formula & space group & case & theory & remark & result \\
\hline
beta-silicon nitride & P63/m, #176 & v(N)-P(Si), lowest-energy configuration for each charge state & DD-r2SCAN & not checked against measurements & lowest principal value of the elastic dipole (positive if it expands the crystal) (charge 0) -18.2 eV; middle principal value of the elastic dipole (positive if it expands the crystal) (charge 0) -8.3 eV; highest principal value of the elastic dipole (positive if it expands the crystal) (charge 0) 9.1 eV \\
wurtzite aluminum nitride & - & Li(i) defect, charge state +1, free-carrier scattering neglected, defect concentration 1 × 10²⁰ cm⁻³ & PBEsol (partly with r2SCAN force constants) + T-matrix and Boltzmann transport & the same calculation in r2SCAN missed its lab check on dopants that give free carriers; the defect's scattering is probably a little low & lattice thermal conductivity at 300 K (perpendicular to c) 223 W/(m K); lattice thermal conductivity at 300 K (along c) 206 W/(m K) \\
isolated K⁰–K⁰ atom pair & - & lowest-lying state found, measured from the free-atom dissociation limit & scalar-relativistic Hartree-Fock & not checked against measurements & interaction energy (1.8 Å apart) 9.213 eV; interaction energy (2 Å apart) 5.209 eV; interaction energy (2.2 Å apart) 3.125 eV; interaction energy (2.4 Å apart) 2.008 eV; interaction energy (2.6 Å apart) 1.366 eV; interaction energy (2.8 Å apart) 0.957 eV \\
Si(111), with one Cl on each top Si atom & - & etch step (*Si)3SiCl + HF(g) → (*Si)2SiClF + *SiH (HF breaking the Si-Si back bond), 1.15 nm² cell & r2SCAN+rVV10 & not checked against measurements; other bonds change too & reaction energy (from the separated reactants to the product) 0.16 eV \\
HfO2 (amorphous, 6.7 surface OH per nm²) & - & adsorbed atomic O, surface coverage 0.84 nm⁻² & r2SCAN on r2SCAN+rVV10 geometries & one small patch, and a learned potential made the glass; a bond of the surface opens & shift of the vacuum level by the adsorbate (relative to the adsorbate-free surface) 0.16 eV \\
gas-phase silylation Rh(C2H4)2Cp + SiH4 → Rh(C2H4)2(SiH3) + CpH & - & - & transition-state theory with Eckart tunneling on r2SCAN-D4//ωB97X-D3(BJ) & not checked against measurements; a lower saddle may exist & log10 of the rate constant in cm³ molecule⁻¹ s⁻¹ (100 °C, high-pressure limit) -32.1; log10 of the rate constant in cm³ molecule⁻¹ s⁻¹ (200 °C, high-pressure limit) -28.2; log10 of the rate constant in cm³ molecule⁻¹ s⁻¹ (300 °C, high-pressure limit) -25.6; log10 of the rate constant in cm³ molecule⁻¹ s⁻¹ (400 °C, high-pressure limit) -23.7 \\
bare Cu(111) & - & reaction Hf(NMe2)4 → C8H23HfN4* + H* (by C-H scission; Hf(NMe2)4 = tetrakis(dimethylamido)hafnium) at a full inhibitor layer of pivalic acid (bound by tBuCOOH → C5H9O2* + ½ H2; 3.4 per nm²), less one molecule per cell,, 1.48 nm² cell, gas at 10 Pa & transition-state theory on rev-vdW-DF2//r2SCAN+rVV10 & not checked against measurements; assumes that the H is carried off; no path to this product was searched; the inhibitors move aside, over an unknown barrier; with estimated vibrations & log10 of the net rate per site in s⁻¹, ignoring competing reactions (150 °C) -7.5; log10 of the net rate per site in s⁻¹, ignoring competing reactions (250 °C) -7.1; log10 of the net rate per site in s⁻¹, ignoring competing reactions (350 °C) -6.8 \\
gas-phase reaction CoBr2 → CoBr + Br & - & - & a collision-limit estimate on r2SCAN-D4//PBE0-D3(BJ) & not checked against measurements & log10 of an upper bound on the high-pressure rate constant in s⁻¹ (200 °C) -24.2; log10 of an upper bound on the high-pressure rate constant in s⁻¹ (300 °C) -17.1; log10 of an upper bound on the high-pressure rate constant in s⁻¹ (400 °C) -12.1 \\
amorphous In-Ga-Zn oxide (In:Ga:Zn = 2:3:1) & - & O atom (bonded to 1 In and 2 Ga; 3.30 Å from the defect) at an O vacancy holding one H (charge -1; as H on metal; the missing O was bonded to 1 In and 2 Ga; nearest metals Ga at 1.6 Å, Ga at 2.2 Å, In at 2.5 Å, Ga at 2.7 Å and Ga at 3.5 Å) & r2SCAN & such values missed their lab check; a learned potential made the glass; it may ionize in a larger cell; metals trap two of the electrons, and in HSE06 such forms are almost never as stable as charge +1 & quadrupole coupling C_Q of ¹⁷O -3.59 MHz; field-gradient asymmetry η 0.40 \\
gaseous CH3NHCH2 & - & - & ωB97X-D3(BJ) & - & dipole moment 1.14 D \\
gaseous ClO2⁻ & - & singlet, anion of: chlorine dioxide & ωB97X-D3(BJ) & - & Cl-O distance (center to ligand) 1.555 Å; O-Cl-O angle 113 degrees \\
substitutional F on the O site in amorphous In-Zn-O (In:Zn = 2:1) & - & site average, EF at the conduction-band edge, referenced to ½F2 and ½O2 & HISS & a learned potential made the glass; not checked against measurements; only 8 of 16 sites gave a value; the sites that gave a value needn't be typical; some sites trap no further electrons; some of its traps are shallow in r2SCAN, and may ionise in a larger cell & formation energy (charge -1) 0.48 eV \\
gas-phase reaction Ge(OMe)4 → GeH(OMe)3 + HCHO & - & - & ωB97M(2)//PBE0-D3(BJ) & not checked against measurements & activation enthalpy at 298 K (one step) 275.4 kJ/mol \\
Pca2₁ ZrO2 with 6.25% Sm on cation sites, compensated by vacancies on 1.56% of O sites & - & zero stress, single Zr30Sm2O63 SQS, homogeneous polarization switching via the tetragonal phase & r2SCAN+rVV10 & this method missed its lab check; real films switch at far lower fields & intrinsic coercive field from the path's steepest slope (forward) 7.6 MV/cm; intrinsic coercive field from the path's steepest slope (backward) 4.3 MV/cm \\
a-InGaZnO4 terminated by OH at an areal density of 6.9 nm⁻² & - & band of the O-H stretch of OH bonded to Ga (one mode per cell), 1.2 nm² surface cell & r2SCAN+rVV10 & one small patch, and a learned potential made the glass & mean length of the stretching bonds 0.962 Å; Cartesian force constant between the bond's two atoms (along the bond) 50.2 eV/Å² \\
amorphous oxide of In and Zn in the atomic ratio 1:1 & - & O vacancy (charge +1; the missing O was bonded to 3 In; nearest metals In at 2.2 Å, In at 2.2 Å, In at 2.4 Å, Zn at 3.2 Å and Zn at 3.4 Å) & LAK on r2SCAN geometries & not checked against measurements; a learned potential made the glass; it may ionize in a larger cell; this form is never the stable one in HSE06 & standard deviation of the whole ESR pattern from In, Ga and H hyperfine splittings 155.1 mT; standard deviation of the whole ESR pattern from In, Ga and H hyperfine splittings (without the nucleus that adds most) 96.5 mT; participation ratio of the spin (as a share of a cell of about 160 atoms) 0.083 \\
reaction CHCHCHCCHCHO* + O* → CHCHCHCCHCO* + OH* on the Ir(111) surface & - & - & r2SCAN+rVV10//rev-vdW-DF2 & not checked against measurements & reaction energy (each species adsorbed separately) -0.33 eV \\
Mo(NMe2)4 adsorbed on amorphous SiO2 with 4.1 F per nm² & - & 0.69 intact molecules per nm² & RPBE-D3//r2SCAN+rVV10 & not checked against measurements; one small patch, and a learned potential made the glass; the surface is metastable, as it has a lower form; at best metastable, as a reacted form is lower in r2SCAN+rVV10 & adsorption energy (negative if bound) -0.52 eV \\
ZrN & Fm-3m & interstitial Cl, Cl takes a site of N and pushes that atom out, under 1 bar of Cl2, if no compound forms & PBEsol on rescaled r2SCAN geometries & not checked against measurements; the small cell strains the interstitial, raising its energy & log10 of the solubility in Cl atoms per host atom (100 °C) -93.4; log10 of the solubility in Cl atoms per host atom (400 °C) -53.7; log10 of the solubility in Cl atoms per host atom (800 °C) -35.3 \\
bare TiSi2 (C54) (001) & - & reaction Ru(tmm)(CO)3 → Ru(CO)3* + tmm* (Ru(tmm)(CO)3 = tricarbonyl(trimethylenemethane)ruthenium) at a full inhibitor layer of pyridine (bound by pyridine → C5H4N* + H*; 3.8 per nm²), less one molecule per cell,, surface cell area 1.57 nm² & optB88-vdW//r2SCAN+rVV10 & not checked against measurements; from a constrained structure, not a true saddle; the inhibitors move aside, over an unknown barrier; the slab has a lower form; the true top may be higher & transition-state energy (relative to the separated reactants) 1.03 eV; activation barrier (from the adsorbed state) 1.86 eV; shift of the transition-state energy by the inhibitor (inhibited less uninhibited surface, each at its best site) 3.47 eV \\
monoclinic (P21/c) HfO2 with Zr on 75% of cation sites, the dopants filling adjacent cation planes in turn, normal to the polar phase's b axis & - & relaxed lattice, Zr24Hf8O64 simulation cell & r2SCAN & not checked against measurements & energy relative to the polar Pca21 phase -52.9 meV per formula unit \\
bare W(110) & - & reaction [S]* + Ta(NMe2)5 → NMe2* + [S]Ta(NMe2)4* (Ta(NMe2)5 = pentakis(dimethylamido)tantalum) at a full inhibitor layer of butanethiol (bound by BuSH → C4H9* + S* + ½ H2; 2.7 per nm²), less one molecule per cell,, 1.48 nm² cell & rev-vdW-DF2//r2SCAN+rVV10 & not checked against measurements & reaction energy (from the separated reactants to the adsorbed products) -0.07 eV \\
5-layer stack of H-MoTe2 in AbA BcB CaC AbA BcB stacking & - & stacking order: bottom → top, anions: uppercase & rev-vdW-DF2 & not checked against measurements & mean electrostatic potential at layer 2's atoms minus layer 1's (from the bottom) -47.6 mV; mean electrostatic potential at layer 3's atoms minus layer 2's (from the bottom) -58.6 mV; mean electrostatic potential at layer 4's atoms minus layer 3's (from the bottom) -58.7 mV; mean electrostatic potential at layer 5's atoms minus layer 4's (from the bottom) -65.9 mV \\
P2O5-SiO2 glass with an atomic ratio Si:P of 8:1 (model composition Si32P4O74) & - & reaction Si-O + NH3 → Si-NH2 + H-O of one molecule with one Si-O bond, cleavage of one 1.65 Å bond chosen for a low-lying transition state, between an attacked Si bonded to 4 O and a leaving O bonded to 1 P and 1 Si with a bond angle of 153° & rev-vdW-DF2 on r2SCAN+rVV10 geometries & barely checked against measurements; the glass is a bond-switching model; probably about 0.2 eV too low, to judge by coupled cluster on molecules; the highest of 2 saddles & transition-state energy (relative to the free gas and the empty glass) 0.36 eV; activation barrier (from the molecule's lowest state beside the bond) 0.93 eV \\